Within r²SCAN+rVV10 shifted to the HSE06 gap, Fr3LaBi2O6 (P-3m1) is found to have an absorption threshold for vertical transitions at α = 1 μm⁻¹ of 4.03 eV, a computed absorption onset relative to the band gap of 0.12 eV, an absorption threshold for vertical transitions at α = 10 μm⁻¹ of 4.06 eV, a direct absorption coefficient at 589 nm of 0.00 per μm and a theoretical maximum power conversion efficiency of a 0.5 μm thick solar cell from direct absorption of 0.0 %.
NiCm6Si2S14 (P3, trigonal) was studied in r²SCAN shifted to the HSE06 gap, where its absorption threshold for vertical transitions at α = 1 μm⁻¹ equals 3.00 eV, its computed absorption onset relative to the band gap equals 0.09 eV, its absorption threshold for vertical transitions at α = 10 μm⁻¹ equals 3.74 eV, its direct absorption coefficient at 589 nm equals 0.00 per μm and its theoretical maximum power conversion efficiency of a 0.5 μm thick solar cell from direct absorption equals 4.3 %.
LuSAt (Pmmn, orthorhombic) was studied in r²SCAN+rVV10 shifted to the HSE06 gap, where its absorption threshold for vertical transitions at α = 1 μm⁻¹ equals 3.30 eV, its computed absorption onset relative to the band gap equals 0.32 eV, its absorption threshold for vertical transitions at α = 10 μm⁻¹ equals 3.61 eV, its direct absorption coefficient at 589 nm equals 0.00 per μm and its theoretical maximum power conversion efficiency of a 0.5 μm thick solar cell from direct absorption equals 2.4 %.
Within r²SCAN shifted to the HSE06 gap, LaNb7O19 (P321, trigonal) is found to have an absorption threshold for vertical transitions at α = 1 μm⁻¹ of 3.89 eV, a computed absorption onset relative to the band gap of 0.30 eV, an absorption threshold for vertical transitions at α = 10 μm⁻¹ of 4.42 eV, a direct absorption coefficient at 589 nm of 0.00 per μm and a theoretical maximum power conversion efficiency of a 0.5 μm thick solar cell from direct absorption of 0.1 %.
Pb3MnCl8 (C222, orthorhombic) was studied in r²SCAN+U+rVV10 shifted to the HSE06 gap, where its absorption threshold for vertical transitions at α = 1 μm⁻¹ equals 3.64 eV, its computed absorption onset relative to the band gap equals 0.08 eV, its absorption threshold for vertical transitions at α = 10 μm⁻¹ equals 3.98 eV, its direct absorption coefficient at 589 nm equals 0.00 per μm and its theoretical maximum power conversion efficiency of a 0.5 μm thick solar cell from direct absorption equals 0.7 %.
Within r²SCAN+rVV10 shifted to the HSE06 gap, C6H8Cl2F3N3 (Cmcm, orthorhombic) is found to have an absorption threshold for vertical transitions at α = 1 μm⁻¹ of 4.40 eV, a computed absorption onset relative to the band gap of 0.80 eV, an absorption threshold for vertical transitions at α = 10 μm⁻¹ of 4.53 eV, a direct absorption coefficient at 589 nm of 0.00 per μm and a theoretical maximum power conversion efficiency of a 0.5 μm thick solar cell from direct absorption of 0.1 %.
Within r²SCAN+rVV10 shifted to the HSE06 gap, C13H9NO5 (P-1) is found to have an absorption threshold for vertical transitions at α = 1 μm⁻¹ of 3.75 eV, a computed absorption onset relative to the band gap of 0.15 eV, an absorption threshold for vertical transitions at α = 10 μm⁻¹ of 3.93 eV, a direct absorption coefficient at 589 nm of 0.00 per μm and a theoretical maximum power conversion efficiency of a 0.5 μm thick solar cell from direct absorption of 0.4 %.
Within r²SCAN shifted to the HSE06 gap, RbY(TeO3)2 (Pnma, orthorhombic) is found to have an absorption threshold for vertical transitions at α = 1 μm⁻¹ of 4.63 eV, a computed absorption onset relative to the band gap of 0.34 eV, an absorption threshold for vertical transitions at α = 10 μm⁻¹ of 4.85 eV, a direct absorption coefficient at 589 nm of 0.00 per μm and a theoretical maximum power conversion efficiency of a 0.5 μm thick solar cell from direct absorption of 0.0 %.